Calculated properties

amorphous InGaZnO4 (a-InGaZnO4), Zn atom (neighbours O at 1.97, 2.05, 2.05 and 2.09 Å; H at 1.72 Å; nearest metal In at 2.91 Å; 1.72 Å from the defect) at interstitial H (charge -1; as H on metal; nearest metals Zn at 1.7 Å, In at 1.8 Å, Zn at 2.8 Å, In at 2.8 Å and Ga at 2.9 Å) by HSE06 ΔSCF on r2SCAN geometries (remark: not checked against measurements; a learned potential made the glass; usually not the lowest form at this charge; without the cell's charged background, about 0.2 eV higher per unit of positive charge) -> ΔBE(Zn 2p) relative to the Zn mean in the defect-free film -0.19 eV
amorphous indium zinc oxide with an atomic In:Zn ratio of 1:3, Zn atom (neighbours O at 1.93, 2.04, 2.12 and 2.15 Å; H at 1.77 Å; nearest metal Zn at 2.66 Å; 1.77 Å from the defect) at interstitial H (charge -1; as H on metal; nearest metals Zn at 1.8 Å, Zn at 1.9 Å, In at 2.1 Å, Zn at 2.9 Å and Zn at 3.0 Å) by r2SCAN ΔSCF (remark: not checked against measurements; a learned potential made the glass; usually not the lowest form at this charge; without the cell's charged background, about 0.2 eV higher per unit of positive charge) -> ΔBE(Zn 2p) relative to the Zn mean in the defect-free film -0.09 eV
zincite (OZn), titanium substituting for zinc, charge +2, atom: Zn with 4 O at 1.94 to 2.10 Å, 3.3 Å from the defect by r2SCAN ΔSCF (remark: such values missed their lab check, which had only other elements) -> Zn 2p XPS chemical shift relative to the defect-free host 1.04 eV, Zn 2p initial-state CLS vs. defect-free bulk 1.08 eV, final-state contribution to the Zn 2p core-level shift relative to the perfect crystal -0.04 eV
amorphous indium gallium zinc oxide with an atomic ratio of In:Ga:Zn = 1:1:2, Zn atom (neighbours O at 2.01, 2.06, 2.06, 2.13 and 2.18 Å; nearest metal Ga at 2.99 Å), pristine, quenched model 3 by LAK ΔSCF on r2SCAN geometries (remark: not checked against measurements; a learned potential made the glass) -> ΔBE(Zn 2p) relative to the Zn mean in the defect-free film 0.20 eV